Calculated properties

At the optB88-vdW on rev-vdW-DF2 geometries level, an ordered monolayer of the thiol C18H38S (R-SH → RS* + ½ H2, R = octadecyl) on bare Ti(0001) (5.39 molecules per nm², 2 per cell) (remark: not checked against measurements; r2SCAN+rVV10's magnetism here may be an artefact; noisy by about 0.05 eV) shows a work function of the bare surface of 4.58 eV.